Sc5P3 (P63/mcm) was studied in r2SCAN+rVV10, where its width of the hyperbolic energy window equals 0.00 eV, its chroma C* equals 8, its CIE 1976 lightness (L*) equals 67, its colour coordinate a* equals 8, its CIELAB yellow-blue coordinate b* equals 2 and its plasma energy (minimum over polarisation directions) equals 2.11 eV.